With r2SCAN+rVV10, we obtain for orthorhombic AgLaSiS4 in Ama2 a magnetic moment per atom of 0.00 Bohr magnetons per atom.

With r2SCAN, of the electrons alone, at long wavelengths, we obtain for monoclinic TiTl2S3 in P2_1/m a refractive index (RI) of 3.310 and a birefringence magnitude of 0.320.

Calculations on CsHg4P3 in Amm2 with r²SCAN yield a calculated bandgap of 0.00 eV.

Calculations on trigonal HfGa2Se4 in P-3m1 with r2SCAN+D4 yield a mass density of 5.99 g/cm³ and an energy relative to the most stable decomposition products of 3 meV atom⁻¹.

Calculations on orthorhombic Ac2BaTe2Se in Immm with r2SCAN+rVV10 yield an energy relative to the most stable decomposition products of 34 meV atom⁻¹ and a density of states at the Fermi level of 0.44 per eV per atom.

Calculations on hexagonal bismuth(III) sulfide in P6_3mc with r2SCAN+D4 yield a formation energy of -0.42 eV per atom. When Bi2S3 (Pnma) is measured, the formation enthalpy is -143.2 kJ/mol, or -0.2968 eV/atom.

With r2SCAN, for the best-conducting or the mean polarisation, we obtain for tetragonal Rh2Nb3Li21Te4 in P4/nmm (wavelength: 633, thickness: 10) (remark: above a zero of ε1 at 2.41 eV that is too damped to count) a lowest plasmon energy for the electric field along the most conductive direction or averaged over directions of 11.36 eV.

With r²SCAN, we obtain for Ta2NbN3 in P-62m a mass density of 12.09 g/cm³, a cohesive energy per atom of 7.48 eV per atom and a density of states at the Fermi level of 0.10 per eV per atom.

Calculations on hexagonal HgXe3 in P6_3/mmc with r2SCAN+rVV10 yield a mass density of 4.75 g/cm³, an energy relative to the most stable decomposition products of 111 meV atom⁻¹ and a cohesive energy per atom of 0.20 eV per atom.

With r²SCAN, we obtain for monoclinic barium thiocyanate in C2/m a calculated bandgap of 4.09 eV.

With HSE, we obtain for hexagonal W7Hg3As2S12 in P-6 a calculated bandgap of 1.65 eV.

With r2SCAN, Reuss's bound at 300 K, we obtain for AlPaO4 in I41/amd a Reuss bulk modulus K_R at 300 K (r2SCAN) of 208 GPa.

Calculations on orthorhombic ZrCuCsS3 in Cmcm with r²SCAN yield a static relative permittivity of 39.3.

Calculations on rhombohedral AuLi3Se2 in R-3c with r2SCAN+rVV10 yield a mass density of 5.41 g/cm³, an energy relative to the most stable decomposition products of 50 meV atom⁻¹ and a cohesive energy per atom of 3.38 eV per atom.

With HSE, we obtain for BaCdTe2 in Pnma a calculated bandgap of 1.96 eV.

With r²SCAN, we obtain for hexagonal AuMg2Li in P6_3/mmc a mass density of 5.52 g/cm³, an energy relative to the most stable decomposition products of 95 meV atom⁻¹, a cohesive energy per atom of 2.50 eV per atom and a density of states at the Fermi level of 0.49 per eV per atom.